Calculated properties

formula	space group	method	V/N [Å^3/atom]
monoclinic Sc6Si	#4	DFT (r2SCAN)	23.0
monoclinic DyNiPtO4	#14	r2SCAN+U	11.4